DFT results

GGA-PBE predicts that ordered LiIn0.5Ga0.5O2 [P2/m] (remark: doubtful) has a hole mass (harmonic mean over directions) of 1.305 m_e.
GGA-PBEsol gives Li4ZrTiSi2O10 [P4mm] (+2.4% biaxial strain in the (001) plane) a hole mass (harmonic mean over directions) of 1.488 m_e, an energy relative to the unstrained cell of 7.002 meV/atom and a mean in-plane stress, positive in tension of 4.491 GPa.
GGA-PBE predicts that ordered Hf0.5Zr0.5SnSe4 [C2] (-3% biaxial strain in the (010) plane) (remark: doubtful) has a hole mass (harmonic mean over directions) of 0.659 m_e.
GGA-PBE predicts that Na2ZnTe2 [P2_1/c] has a hole mass (harmonic mean over directions) of 0.454 m_e.
r2SCAN+rVV10 gives SiC [P-6m2] (+2% uniaxial strain along [1-100]) (remark: doubtful) a hole mass (harmonic mean over directions) of 0.749 m_e. When unstrained SiC (6H, P63mc) is measured, the hole mass is 1 m_e (single overall value).
PBEsol+D3 predicts that matlockite-type BaFCl [P4/nmm] (at 1 GPa) has a hole mass (harmonic mean over directions) of 1.361 m_e.
DFT-LDA predicts that ordered W0.75Mo0.25S1.5Se0.5 [P3m1] (+3% uniaxial strain along [11-20]) has a hole mass (harmonic mean over directions) of 0.662 m_e.
DFT-LDA gives hexagonal lithium peroxide (-1.5% biaxial strain in the (0001) plane) (remark: doubtful) a hole mass (harmonic mean over directions) of 2.797 m_e.
GGA-PBEsol gives ordered Ge0.1Si0.9 [I-4] a hole mass (harmonic mean over directions) of 0.208 m_e.
r²SCAN gives manganese aluminate spinel [Fd-3m] (remark: doubtful) a hole mass (harmonic mean over directions) of 2.379 m_e.
GGA-PBEsol gives ZrHfSiO6 [P2] (at 0.5 GPa) (remark: doubtful) a hole mass (harmonic mean over directions) of 2.361 m_e.
GGA-PBE gives orthorhombic bismuth trifluoride (remark: doubtful) a hole mass (harmonic mean over directions) of 2.683 m_e.
WC predicts that zinc-blende TiC [F-43m] (remark: doubtful) has a hole mass (harmonic mean over directions) of 0.830 m_e.
r²SCAN predicts that Ga2BSbAs2 [P3m1] has a hole mass (harmonic mean over directions) of 0.151 m_e.
GGA-PBEsol gives In2ScAlN4 [Pm] (+3% biaxial strain in the (100) plane) a hole mass (harmonic mean over directions) of 0.378 m_e, an energy relative to the unstrained cell of 21.86 meV/atom and a mean in-plane stress, positive in tension of 8.299 GPa.
PBE+D3(BJ) gives ordered W0.25Mo0.75SSe [Cm] (+4.5% uniaxial strain along [001]) a hole mass (harmonic mean over directions) of 0.716 m_e, an energy relative to the unstrained cell of 20.84 meV/atom and a uniaxial stress, positive in tension of 7.721 GPa.